DFT results

[r2SCAN+U] tetragonal calcium sulphate (I4₁/a): energy of formation = -2.44 eV per atom [experimental value: CaSO4 (orthorhombic, Cmcm): formation enthalpy = -2.4772 eV/atom (298 K)]
[GGA-PBE] tetragonal Al₄IrBaSi₂ (P4/mmm), no spin: energy of formation = -0.54 eV per atom
[GGA-PBE] IrSn4 (I41/acd): energy of formation = -0.18 eV per atom
[HSEsol] trigonal strontium monohydride (P-3m1): energy of formation = -0.42 eV per atom
[r²SCAN] cubic InTm₃B (Pm-3m): energy of formation = -0.43 eV per atom
[r²SCAN] cubic MoCuK₂F₆ (Fm-3m): energy of formation = -2.50 eV per atom
[r²SCAN] orthorhombic GaFe₂YC (Cmcm): energy of formation = -0.30 eV per atom
[r²SCAN] Mg3ScN3 (P63/mmc): energy of formation = -1.19 eV per atom
[r²SCAN] orthorhombic Mn₃Rb₂Te₄ (Ibam): energy of formation = -0.94 eV per atom
[r2SCAN+D4] hexagonal cadmium hydroxybromide (P6₃mc): energy of formation = -1.15 eV per atom
[r2SCAN+rVV10] hexagonal VTlI₃ (P6₃/mmc): energy of formation = -0.75 eV per atom
[r2SCAN+rVV10] tetragonal PdBaLiSi₂ (P4/nmm): energy of formation = -0.54 eV per atom